Simulation summary

We ran DFT (r2SCAN) on SrAm₃V₄O₁₆ in P4̄m2 and found that its theoretical band gap including spin-orbit coupling is 0.00 eV.
When PtCuGa in P3m1 is calculated with DFT (r2SCAN), the theoretical band gap including spin-orbit coupling is 0.00 eV.
We ran DFT (r2SCAN) on Sc5RuIr4 in P4/mmm and found that its theoretical band gap including spin-orbit coupling is 0.00 eV.
When Ba₆Se₃I₂ in C2/m is calculated with r2SCAN+rVV10, the theoretical band gap including spin-orbit coupling is 0.00 eV.
When PdAu8Al6 in R-3 is calculated with DFT (r2SCAN), the theoretical band gap including spin-orbit coupling is 0.00 eV.
When Ti₅MnSb₂ in I4/mcm is calculated with DFT (r2SCAN), the theoretical band gap including spin-orbit coupling is 0.00 eV.
We ran hybrid DFT (HSE06) on InSn₂Se₄ in I4̄2d and found that its theoretical band gap including spin-orbit coupling is 0.00 eV.
We ran hybrid DFT (HSE06) on InTa₅S₈ in C2/m and found that its theoretical band gap including spin-orbit coupling is 0.00 eV.
We ran DFT (r2SCAN) on Ta2V4Au3C3 in C2/c and found that its theoretical band gap including spin-orbit coupling is 0.00 eV.
We ran DFT (r2SCAN) on Hf₅Ru₄Al in P4/mmm and found that its theoretical band gap including spin-orbit coupling is 0.00 eV.
We ran DFT (r2SCAN) on BaSr2Al2Sn2 in Immm and found that its theoretical band gap including spin-orbit coupling is 0.00 eV.
We ran DFT (r2SCAN) on HfGeSi in Cmcm and found that its theoretical band gap including spin-orbit coupling is 0.00 eV.
We ran DFT (r2SCAN) on Y₆Co₂Bi in Immm and found that its theoretical band gap including spin-orbit coupling is 0.00 eV.
We ran r2SCAN+rVV10 on KZr₂Te₄ in C2/m and found that its theoretical band gap including spin-orbit coupling is 0.00 eV.
When Ir₂TaGa in I4/mmm is calculated with DFT (r2SCAN), the theoretical band gap including spin-orbit coupling is 0.00 eV.
We ran r2SCAN+rVV10 on Y₆CTe₂ in P2₁/c and found that its theoretical band gap including spin-orbit coupling is 0.00 eV.
When Ag₃PtBr₂Cl₆ in C2/m is calculated with r2SCAN+rVV10, the theoretical band gap including spin-orbit coupling is 0.00 eV.
When Zr2InSb2 in P4/mbm is calculated with DFT (r2SCAN), the theoretical band gap including spin-orbit coupling is 0.00 eV.
When V₃Rh₂Ir in Cmmm is calculated with DFT (r2SCAN), the theoretical band gap including spin-orbit coupling is 0.00 eV.
When Co₃Sn₂ in R3̄m is calculated with DFT (r2SCAN), the theoretical band gap including spin-orbit coupling is 0.00 eV.
When Sr2Au3Sb in Fmmm is calculated with DFT (r2SCAN), the theoretical band gap including spin-orbit coupling is 0.00 eV.
When Sc₂Hf₄In₃N₃ in C2/c is calculated with DFT (r2SCAN), the theoretical band gap including spin-orbit coupling is 0.00 eV.
When Ta₃Cr in Immm is calculated with DFT (r2SCAN), the theoretical band gap including spin-orbit coupling is 0.00 eV.
When CaPtInSn in Amm2 is calculated with DFT (r2SCAN), the theoretical band gap including spin-orbit coupling is 0.00 eV.